Compound  Space group  System  Method  Remark  Result
RuGe2  P4/mmm  -  MACE-MPA-0 (machine-learned potential)  without LO-TO splitting  top zone-centre optical mode 277 1/cm
cubic molybdenum monocarbide  Fm-3m  -  DFT (LDA)  -  compression modulus 375 GPa
Ag4PbBi  F-43m  -  DFT (LDA)  -  min. optical phonon freq. at Γ (imag. as negative) 25.90 1/cm
C7H8O2Te  P-1  -0.75% uniaxial strain along [010]  HSE06+D3  -  calculated lowest direct band-gap energy E_dir 2.998 eV; strain energy 0.079 meV atom⁻¹; uniaxial stress σ (positive in tension) -0.139 GPa
Li2CuSbS4  Pc  -  DFT-r2SCAN  -  calculated lowest direct band-gap energy E_dir 1.258 eV
copper indium diselenide  Ima2  C2 order  DFT-PBEsol  -  total energy with respect to the P-4m2-ordered phase 24.89 meV atom⁻¹
Al7P4Sb3  R3m  -  MACE-MPA-0 (machine-learned potential)  -  min. optical phonon freq. at Γ (imag. as negative) 34.97 1/cm
ordered SrMn2Sn0.5Si1.5  Amm2  -  DFT-PBEsol  -  ΔEf -0.27 eV per atom
MgGe2Sn2O5  Cm  on the lattice of MgCd2Sn2O5  HISS  doubtful: a control may not isolate what it is meant to, or may not be quite as described  calculated energy band gap 2.36 eV
In3BP3As  Amm2  -  DFT-r2SCAN  doubtful: the gap is so narrow that the bands may be crossed or inverted  calculated lowest direct band-gap energy E_dir 0.079 eV
ordered GaP0.5As0.375Sb0.125  P3m1  -  DFT-r2SCAN  doubtful: the gap is so narrow that the bands may be crossed or inverted  calculated energy band gap 0.07 eV
TiSn2Se6  -  sheet, +2% biaxial strain in its plane  DFT-r2SCAN  -  calculated energy band gap 0.39 eV